DFT results

[r²SCAN] CoSi [P213], H trapped at a vacancy of Si, H next to 3 Co: closest H-Co contact = 1.70 angstrom, distance from H to the nearest ideal Si lattice site (vacant) = 1.05 angstrom